Calculated properties

- ScBi2InO6 in R3, Pb substituting for Bi (site 2 of 2), 1 in 8: r2SCAN cell length a 5.791 Å, c-axis length 14.52 Å, average of the 6 shortest interatomic distances from the doping site 2.417 Å, ΔV_atom/V_atom -0.555 %
- SrAg4(100) surface in I4/mmm, thickness t = 6.4 Å: HSE06 (remark: doubtful: it includes the strain energy of another functional's geometry) surface energy γ 0.7 J m-2